Simulation summary

LaCu3Se3 (space group Pnma), (010) surface | r²SCAN+rVV10 | surface energy 0.63 J/m2
Si3O3N2 (space group Ima2), (010) surface | r²SCAN | surface energy 2.17 J/m2